Relaxed structures from a DFT study of HCOOH adsorbed on fluorinated rutile TiO2(110), with 5.2 terminal F and 5.2 bridging F per nm²

They can include metastable forms and reference structures, such as a clean host or a free molecule. Learned potentials proposed many of the starting structures, and made any amorphous part.

A slab (CF12H14O74Ti36), relaxed in r2SCAN+rVV10 with the first 54 atoms held:
137
Lattice="10.9719 0 0 3.3121 10.4601 0 0 0 28" pbc="T T F"
H 0.694 0.504 5
H 3.074 2.247 5
H 5.455 3.991 5
H 7.835 5.734 5
H 10.216 7.477 5
H 12.597 9.221 5
H 6.2 1.511 5.433
O 2.484 1.582 5.391
O 4.865 3.325 5.391
H 8.581 3.255 5.433
H 10.962 4.998 5.433
O 7.245 5.068 5.391
H 2.371 6.741 5.433
O 9.626 6.812 5.391
H 4.751 8.485 5.433
O 12.007 8.555 5.391
H 7.132 10.228 5.433
O 3.415 10.299 5.391
O 6.676 0.872 6.001
O 9.057 2.615 6.001
O 11.438 4.358 6.001
O 2.846 6.102 6.001
O 5.227 7.845 6.001
O 7.608 9.588 6.001
Ti 0 0 7.27
Ti 5.486 0 7.27
O 9.032 0.152 7.27
O 4.321 1.591 7.27
Ti 2.381 1.743 7.27
Ti 7.867 1.743 7.27
O 11.413 1.895 7.27
O 6.701 3.335 7.27
Ti 4.761 3.487 7.27
Ti 10.247 3.487 7.27
O 2.821 3.639 7.27
O 9.082 5.078 7.27
Ti 1.656 5.23 7.27
Ti 7.142 5.23 7.27
O 5.202 5.382 7.27
O 11.463 6.821 7.27
Ti 4.037 6.973 7.27
Ti 9.523 6.973 7.27
O 7.583 7.125 7.27
O 2.871 8.565 7.27
Ti 6.417 8.717 7.27
Ti 11.903 8.717 7.27
O 9.963 8.869 7.27
O 5.252 10.308 7.27
O 6.676 0.872 8.538
O 9.057 2.615 8.538
O 11.438 4.358 8.538
O 2.846 6.102 8.538
O 5.227 7.845 8.538
O 7.608 9.588 8.538
O 2.399 1.741 9.283
O 4.787 3.48 9.282
O 7.165 5.214 9.282
O 9.553 6.961 9.28
O 11.92 8.704 9.282
O 3.33 10.457 9.282
Ti 1.195 0.844 10.534
Ti 6.68 0.854 10.473
O 4.751 1 10.521
O 11.002 2.468 10.527
O 9.521 4.491 10.528
O 4.802 5.957 10.514
Ti 2.869 6.085 10.474
O 7.172 7.696 10.525
Ti 5.228 7.837 10.504
Ti 10.735 7.829 10.517
O 3.314 7.982 10.522
O 9.546 9.43 10.513
Ti 7.623 9.575 10.504
O 5.69 9.72 10.534
O 8.618 0.727 10.559
Ti 3.56 2.589 10.598
Ti 9.084 2.615 10.557
O 7.142 2.739 10.574
O 2.408 4.214 10.559
Ti 5.94 4.321 10.556
Ti 11.425 4.339 10.56
Ti 8.308 6.079 10.562
O 11.907 6.229 10.575
Ti 13.1 9.578 10.617
O 0.019 0.004 11.822
O 2.385 1.738 11.821
O 4.774 3.484 11.808
O 7.175 5.229 11.823
O 9.529 6.955 11.823
O 11.916 8.711 11.805
O 6.613 0.805 12.47
O 2.943 6.146 12.474
O 5.236 7.845 12.517
O 7.615 9.586 12.517
O 9.128 2.663 12.556
O 11.384 4.313 12.565
Ti 7.84 1.797 13.49
Ti 12.597 5.284 13.499
O 9.015 0.151 13.716
O 6.708 3.307 13.708
O 2.84 3.666 13.719
O 11.502 6.816 13.706
Ti 6.367 8.797 13.669
Ti 5.438 0.078 13.768
O 4.339 1.559 13.79
O 5.213 5.41 13.823
Ti 3.995 7.045 13.769
O 7.585 7.13 13.777
Ti 9.501 7.06 13.78
O 2.91 8.546 13.794
O 9.949 8.879 13.798
O 5.267 10.299 13.776
Ti 10.922 0.077 13.902
Ti 2.333 1.826 13.893
O 11.381 1.95 13.903
Ti 4.752 3.525 13.9
O 9.156 5.003 13.88
Ti 7.093 5.27 13.878
Ti 11.887 8.744 13.898
Ti 10.194 3.577 14.206
F 6.688 0.866 14.961
F 8.846 2.397 14.99
F 11.726 4.497 15.006
F 2.857 6.1 14.966
F 5.259 7.858 15.025
F 7.601 9.57 15.023
F 7.221 5.157 15.648
F 9.573 6.936 15.617
F 2.438 1.76 15.652
F 4.788 3.455 15.656
F 11.925 8.695 15.655
F 14.262 10.421 15.659
O 10.101 3.65 16.352
H 9.414 5.935 16.799
C 9.883 4.193 17.432
O 9.485 5.399 17.638
H 10.03 3.624 18.354

A slab (CF12H14O74Ti36), relaxed in r2SCAN+rVV10 with the first 54 atoms held:
137
Lattice="10.9719 0 0 3.3121 10.4601 0 0 0 28" pbc="T T F"
H 0.694 0.504 5
H 3.074 2.247 5
H 5.455 3.991 5
H 7.835 5.734 5
H 10.216 7.477 5
H 12.597 9.221 5
H 6.2 1.511 5.433
O 2.484 1.582 5.391
O 4.865 3.325 5.391
H 8.581 3.255 5.433
H 10.962 4.998 5.433
O 7.245 5.068 5.391
H 2.371 6.741 5.433
O 9.626 6.812 5.391
H 4.751 8.485 5.433
O 12.007 8.555 5.391
H 7.132 10.228 5.433
O 3.415 10.299 5.391
O 6.676 0.872 6.001
O 9.057 2.615 6.001
O 11.438 4.358 6.001
O 2.846 6.102 6.001
O 5.227 7.845 6.001
O 7.608 9.588 6.001
Ti 0 0 7.27
Ti 5.486 0 7.27
O 9.032 0.152 7.27
O 4.321 1.591 7.27
Ti 2.381 1.743 7.27
Ti 7.867 1.743 7.27
O 11.413 1.895 7.27
O 6.701 3.335 7.27
Ti 4.761 3.487 7.27
Ti 10.247 3.487 7.27
O 2.821 3.639 7.27
O 9.082 5.078 7.27
Ti 1.656 5.23 7.27
Ti 7.142 5.23 7.27
O 5.202 5.382 7.27
O 11.463 6.821 7.27
Ti 4.037 6.973 7.27
Ti 9.523 6.973 7.27
O 7.583 7.125 7.27
O 2.871 8.565 7.27
Ti 6.417 8.717 7.27
Ti 11.903 8.717 7.27
O 9.963 8.869 7.27
O 5.252 10.308 7.27
O 6.676 0.872 8.538
O 9.057 2.615 8.538
O 11.438 4.358 8.538
O 2.846 6.102 8.538
O 5.227 7.845 8.538
O 7.608 9.588 8.538
O 2.4 1.741 9.283
O 4.781 3.482 9.282
O 7.165 5.217 9.28
O 9.546 6.96 9.276
O 11.922 8.71 9.278
O 3.33 10.456 9.281
Ti 1.194 0.848 10.543
Ti 6.686 0.854 10.476
O 4.755 1.001 10.522
O 11 2.469 10.533
O 9.519 4.492 10.535
O 4.795 5.957 10.517
Ti 2.866 6.087 10.476
O 7.17 7.699 10.526
Ti 5.23 7.837 10.501
Ti 10.729 7.826 10.537
O 3.312 7.979 10.523
O 9.548 9.436 10.516
Ti 7.621 9.583 10.502
O 5.69 9.72 10.533
O 8.62 0.729 10.559
Ti 3.565 2.592 10.593
Ti 9.078 2.621 10.552
O 7.144 2.744 10.561
O 2.405 4.211 10.563
Ti 5.945 4.326 10.553
Ti 11.429 4.34 10.553
Ti 8.318 6.093 10.557
O 11.902 6.225 10.561
Ti 13.097 9.575 10.593
O 0.021 -0.001 11.816
O 2.392 1.733 11.821
O 4.789 3.474 11.812
O 7.156 5.237 11.818
O 9.53 6.97 11.807
O 11.921 8.695 11.8
O 6.628 0.831 12.48
O 2.914 6.135 12.481
O 5.23 7.848 12.515
O 7.613 9.597 12.515
O 9.112 2.667 12.564
O 11.38 4.316 12.575
Ti 7.844 1.792 13.538
Ti 12.596 5.276 13.538
O 9.009 0.129 13.692
O 2.846 3.663 13.723
O 11.496 6.795 13.723
Ti 6.363 8.801 13.67
Ti 5.444 0.072 13.757
O 4.35 1.56 13.796
O 6.739 3.315 13.763
O 9.117 5.036 13.775
O 5.197 5.403 13.79
Ti 3.989 7.046 13.755
Ti 9.487 7.064 13.814
O 7.577 7.15 13.765
O 2.909 8.537 13.788
O 9.955 8.89 13.781
O 5.266 10.298 13.777
Ti 10.915 0.088 13.883
Ti 2.326 1.821 13.891
O 11.392 1.946 13.867
Ti 4.75 3.514 13.899
Ti 7.075 5.291 13.851
Ti 11.889 8.735 13.889
Ti 10.159 3.611 14.126
F 6.697 0.862 14.973
F 8.999 2.294 14.992
F 11.703 4.403 15.03
F 2.853 6.093 14.976
F 5.254 7.85 15.02
F 7.604 9.573 15.02
F 7.137 5.267 15.65
F 9.585 6.945 15.599
F 11.926 8.686 15.648
F 14.252 10.426 15.642
F 2.432 1.761 15.651
F 4.784 3.479 15.659
O 9.579 4.155 16.144
C 9.869 4.914 17.059
H 10.885 5.231 17.3
H 8.089 5.17 17.486
O 8.964 5.384 17.868

A slab (CF12H14O74Ti36), relaxed in r2SCAN+rVV10 with the first 54 atoms held:
137
Lattice="10.9719 0 0 3.3121 10.4601 0 0 0 28" pbc="T T F"
H 0.694 0.504 5
H 3.074 2.247 5
H 5.455 3.991 5
H 7.835 5.734 5
H 10.216 7.477 5
H 12.597 9.221 5
H 6.2 1.511 5.433
O 2.484 1.582 5.391
O 4.865 3.325 5.391
H 8.581 3.255 5.433
H 10.962 4.998 5.433
O 7.245 5.068 5.391
H 2.371 6.741 5.433
O 9.626 6.812 5.391
H 4.751 8.485 5.433
O 12.007 8.555 5.391
H 7.132 10.228 5.433
O 3.415 10.299 5.391
O 6.676 0.872 6.001
O 9.057 2.615 6.001
O 11.438 4.358 6.001
O 2.846 6.102 6.001
O 5.227 7.845 6.001
O 7.608 9.588 6.001
Ti 0 0 7.27
Ti 5.486 0 7.27
O 9.032 0.152 7.27
O 4.321 1.591 7.27
Ti 2.381 1.743 7.27
Ti 7.867 1.743 7.27
O 11.413 1.895 7.27
O 6.701 3.335 7.27
Ti 4.761 3.487 7.27
Ti 10.247 3.487 7.27
O 2.821 3.639 7.27
O 9.082 5.078 7.27
Ti 1.656 5.23 7.27
Ti 7.142 5.23 7.27
O 5.202 5.382 7.27
O 11.463 6.821 7.27
Ti 4.037 6.973 7.27
Ti 9.523 6.973 7.27
O 7.583 7.125 7.27
O 2.871 8.565 7.27
Ti 6.417 8.717 7.27
Ti 11.903 8.717 7.27
O 9.963 8.869 7.27
O 5.252 10.308 7.27
O 6.676 0.872 8.538
O 9.057 2.615 8.538
O 11.438 4.358 8.538
O 2.846 6.102 8.538
O 5.227 7.845 8.538
O 7.608 9.588 8.538
O 2.403 1.734 9.281
O 4.785 3.479 9.28
O 7.165 5.221 9.28
O 9.547 6.966 9.28
O 11.928 8.709 9.279
O 3.335 10.452 9.28
O 8.62 0.724 10.53
Ti 6.677 0.854 10.496
O 4.759 0.998 10.544
O 10.999 2.467 10.531
Ti 9.059 2.595 10.5
O 7.14 2.743 10.541
O 2.407 4.209 10.529
Ti 11.438 4.342 10.5
O 9.521 4.486 10.542
O 4.789 5.954 10.534
Ti 2.848 6.081 10.497
O 11.901 6.229 10.54
O 7.169 7.697 10.53
Ti 5.229 7.829 10.504
O 3.311 7.973 10.545
O 9.549 9.44 10.534
Ti 7.609 9.567 10.503
O 5.691 9.717 10.539
Ti 1.164 0.832 10.561
Ti 3.542 2.572 10.58
Ti 5.92 4.314 10.57
Ti 8.3 6.056 10.573
Ti 10.678 7.799 10.577
Ti 13.058 9.54 10.568
O 2.393 1.737 11.82
O 4.774 3.479 11.819
O 7.156 5.225 11.82
O 9.535 6.968 11.822
O 11.917 8.711 11.819
O 3.329 10.455 11.824
O 6.694 0.865 12.517
O 9.069 2.606 12.521
O 11.452 4.35 12.521
O 2.854 6.086 12.516
O 5.25 7.845 12.525
O 7.611 9.572 12.525
Ti 5.451 0.054 13.694
Ti 7.826 1.806 13.719
Ti 10.208 3.549 13.71
Ti 12.594 5.285 13.72
Ti 4 7.032 13.694
O 9.026 0.17 13.798
O 4.351 1.556 13.772
O 11.406 1.913 13.795
O 6.734 3.3 13.773
O 2.816 3.658 13.802
O 9.115 5.046 13.774
O 5.195 5.398 13.795
O 11.496 6.787 13.778
O 7.577 7.144 13.812
O 2.904 8.531 13.765
Ti 6.377 8.778 13.752
O 9.961 8.887 13.796
O 5.288 10.274 13.791
Ti 10.932 0.055 13.865
Ti 2.354 1.79 13.903
Ti 4.733 3.531 13.907
Ti 7.109 5.282 13.903
Ti 9.494 7.021 13.907
Ti 11.878 8.756 13.905
F 6.685 0.865 15.014
F 9.068 2.611 15.018
F 11.446 4.351 15.019
F 2.859 6.101 15.013
F 5.224 7.818 15.016
F 7.645 9.586 15.02
F 3.347 10.415 15.643
F 2.41 1.718 15.655
F 4.806 3.439 15.655
F 7.182 5.178 15.652
F 9.566 6.934 15.658
F 11.947 8.678 15.656
H 4.735 10.051 16.965
O 5.598 9.645 17.162
C 6.173 10.366 18.14
H 7.163 9.951 18.373
O 2.366 0.854 18.676

A slab (CF12H14O74Ti36), relaxed in r2SCAN+rVV10 with the first 54 atoms held:
137
Lattice="10.9719 0 0 3.3121 10.4601 0 0 0 28" pbc="T T F"
H 0.694 0.504 5
H 3.074 2.247 5
H 5.455 3.991 5
H 7.835 5.734 5
H 10.216 7.477 5
H 12.597 9.221 5
H 6.2 1.511 5.433
O 2.484 1.582 5.391
O 4.865 3.325 5.391
H 8.581 3.255 5.433
H 10.962 4.998 5.433
O 7.245 5.068 5.391
H 2.371 6.741 5.433
O 9.626 6.812 5.391
H 4.751 8.485 5.433
O 12.007 8.555 5.391
H 7.132 10.228 5.433
O 3.415 10.299 5.391
O 6.676 0.872 6.001
O 9.057 2.615 6.001
O 11.438 4.358 6.001
O 2.846 6.102 6.001
O 5.227 7.845 6.001
O 7.608 9.588 6.001
Ti 0 0 7.27
Ti 5.486 0 7.27
O 9.032 0.152 7.27
O 4.321 1.591 7.27
Ti 2.381 1.743 7.27
Ti 7.867 1.743 7.27
O 11.413 1.895 7.27
O 6.701 3.335 7.27
Ti 4.761 3.487 7.27
Ti 10.247 3.487 7.27
O 2.821 3.639 7.27
O 9.082 5.078 7.27
Ti 1.656 5.23 7.27
Ti 7.142 5.23 7.27
O 5.202 5.382 7.27
O 11.463 6.821 7.27
Ti 4.037 6.973 7.27
Ti 9.523 6.973 7.27
O 7.583 7.125 7.27
O 2.871 8.565 7.27
Ti 6.417 8.717 7.27
Ti 11.903 8.717 7.27
O 9.963 8.869 7.27
O 5.252 10.308 7.27
O 6.676 0.872 8.538
O 9.057 2.615 8.538
O 11.438 4.358 8.538
O 2.846 6.102 8.538
O 5.227 7.845 8.538
O 7.608 9.588 8.538
O 2.406 1.735 9.279
O 4.781 3.472 9.281
O 7.166 5.226 9.279
O 9.545 6.965 9.279
O 11.923 8.709 9.28
O 3.339 10.451 9.278
O 8.622 0.725 10.525
Ti 6.686 0.854 10.505
O 4.759 0.997 10.549
O 11.002 2.467 10.529
Ti 3.564 2.587 10.543
Ti 9.06 2.602 10.498
O 7.142 2.744 10.535
O 2.408 4.209 10.529
Ti 11.446 4.339 10.503
O 9.522 4.487 10.539
O 4.789 5.953 10.528
Ti 2.85 6.089 10.494
O 11.901 6.229 10.538
O 7.172 7.699 10.534
Ti 5.235 7.828 10.515
O 3.31 7.973 10.539
O 9.548 9.439 10.538
Ti 7.609 9.573 10.496
O 5.693 9.718 10.543
Ti 1.16 0.83 10.565
Ti 5.937 4.328 10.593
Ti 8.313 6.064 10.56
Ti 10.696 7.811 10.565
Ti 13.073 9.551 10.58
O 2.395 1.737 11.821
O 4.774 3.488 11.816
O 7.158 5.216 11.817
O 9.538 6.965 11.816
O 11.924 8.706 11.816
O 3.322 10.459 11.815
O 6.714 0.877 12.511
O 9.073 2.61 12.519
O 11.451 4.351 12.521
O 2.853 6.09 12.515
O 5.238 7.831 12.52
O 7.608 9.573 12.542
Ti 5.442 0.049 13.702
O 4.365 1.576 13.744
Ti 7.839 1.782 13.711
Ti 10.21 3.546 13.711
Ti 12.594 5.293 13.722
Ti 4.021 7.019 13.685
O 9.033 0.171 13.801
Ti 2.34 1.808 13.822
O 11.411 1.915 13.801
O 6.734 3.299 13.789
O 2.813 3.656 13.797
O 9.119 5.049 13.786
O 5.196 5.396 13.799
O 11.491 6.785 13.786
O 7.569 7.129 13.78
O 2.904 8.532 13.783
Ti 6.4 8.785 13.772
O 9.974 8.889 13.759
O 5.266 10.268 13.766
Ti 10.961 0.025 13.918
Ti 4.747 3.513 13.907
Ti 7.115 5.268 13.912
Ti 9.49 7.029 13.871
Ti 11.885 8.763 13.902
F 6.7 0.851 15.011
F 9.077 2.612 15.019
F 11.45 4.351 15.022
F 2.857 6.092 15.013
F 5.225 7.819 15.02
O 7.643 9.598 15.067
F 2.465 1.664 15.62
F 9.517 7.008 15.641
F 4.777 3.435 15.665
F 7.176 5.206 15.665
F 11.91 8.691 15.659
F 3.347 10.432 15.671
C 7.716 9.693 16.532
H 3.774 1.021 16.644
H 8.557 9.075 16.85
O 4.551 0.495 16.922
F 6.549 9.14 16.955
